Ti2HfCN2 (Imm2), (010) facet, slab thickness = 6.5 Å
functional: r2SCAN meta-GGA
work function: 2.9 eV

Ti2CN (R-3m), (10-10) surface, 5.2 Å film
functional: r2SCAN meta-GGA
D(E) averaged from about 0.2 eV below to about 0.2 eV above EF: 0.577 states/eV per atom

Co2Ni3CuAl6 (Pmm2)
functional: PET-OMat-S (machine-learned potential)
B0: 155 GPa

Al2Cu (C2/m), (100) facet, slab thickness = 6.7 Å
functional: PBEsol+D3
work function: 4.3 eV

Sc2AlIn3N6 (C2/m)
functional: PET-MAD-S 1.6 (machine-learned potential)
volume per atom: 11 Å³/atom

SnS2, Se substituting for S in a sheet, 1 in 24
functional: revPBE+D3(BJ)
ionization potential (IP): 6.5 eV

CdMgZnO3 (P1)
functional: DFT (PBEsol)
mh* (harmonic average over directions): 0.667 m₀
ΔH_mix relative to CdZn2O3 (R3) and CdMg2O3 (R3): -1.611 meV atom⁻¹

Ga3As2Sb (Imm2), (010) surface, 6.2 Å film
functional: PET-OMAD-S (machine-learned potential)
surface energy per unit area: 0.7 J/m²